Calculated properties

GGA-PBEsol predicts that chalcopyrite MgSiSb2 has a volume of 30 Å³/atom.
GGA-PBE gives Sc5InN6 (#10) ([010] axis strained uniaxially by +1%) a volume of 12 Å³/atom.
GGA-PBEsol predicts that iron palladium (#166) (ε_biax = -3% in the (0001) plane) has a volume of 13 Å³/atom.
GGA-PBE gives KPdIn (#216) (at p = 1.5 GPa) a volume of 28 Å³/atom.
GGA-PBE gives cadmium metastannate (#155) (ε_biax = +2% in the (11-20) plane) a volume of 14 Å³/atom.
DFT-LDA gives CuGa5Se8 (#111) ([110] axis strained uniaxially by -3.6%) a volume of 22 Å³/atom.
GGA-PBE predicts that V2NP (#166) has a volume of 11 Å³/atom.
WC predicts that Mg3CdO4 (Pm-3m) (+2% biaxial strain in the (110) plane) has a volume of 11 Å³/atom.